When SiBrCl* dissociation to SiBr* + Cl* over Si-terminated TiSi(210) (lattice constants b < c < a) is calculated with harmonic transition-state theory on RPBE//rev-vdW-DF2, the log10 k$_{fwd}$ (s⁻¹) at 200 °C is 10.9, the log10 k$_{fwd}$ (s⁻¹) at 300 °C is 11.3, the log10 k$_{fwd}$ (s⁻¹) at 400 °C is 11.5 and the 300 °C reverse rate constant per site at unit coverages, log10(k/s⁻¹) is 10.4. When the reaction Ni(acac)2* → Ni(acac)* + acac* on Al/Ni-terminated NiAl(110) precovered with 12.2 Al per nm² (1.64 nm² cell, acac: acetylacetonate) is calculated with harmonic transition-state theory on optB88-vdW//rev-vdW-DF2 (remark: the same calculation in rev-vdW-DF2 missed its lab check on clean surfaces' barriers; an adsorbed state may be short-lived; the barrier may be far too high, as the path may not begin at the reactant's lowest pose; the saddle has no imaginary mode on a rigid slab; the saddle is mainly another motion than the bond's breaking; may be too fast, as any rise to the separated fragments isn't counted), the log10 k$_{fwd}$ (s⁻¹) at 200 °C is 9.2, the log10 k$_{fwd}$ (s⁻¹) at 300 °C is 10.1 and the log10 k$_{fwd}$ (s⁻¹) at 400 °C is 10.8.